Simulation summary

Task: estimate the r2SCAN+rVV10 result for the reaction O-H* + BCl3 + NMe3 → O-BCl2* + NMe3·HCl (first ligand exchange) on α-cristobalite SiO2(101) with 4.9 single silanols per nm² (1.63 nm² cell) (remark: this method missed its lab check on barriers; a higher saddle may lie on the way; other bonds change too).
Answer: activation energy E_a measured from the adsorbed state 0.89 eV, transition-state energy relative to the separated reactants -1.27 eV, reverse activation energy from an intermediate 1.61 eV and overall ΔE‡ including the desorption step (greatest rise from any state to any that follows it) 1.47 eV

Task: estimate the RPBE//r2SCAN+rVV10 result for the etch step (*Ge)2GeI2 → the surface without it + GeI2(g) (GeI2 leaving; once the site has reacted with 1 HI) on H-terminated Ge(111) with one H per top-layer Ge atom (1.25 nm² slab cell) (remark: r2SCAN+rVV10 missed its lab check on barriers; the saddle may be that of another motion).
Answer: activation energy 0.69 eV and E_a,overall (largest rise from any state to a later one, incl. desorption) 0.70 eV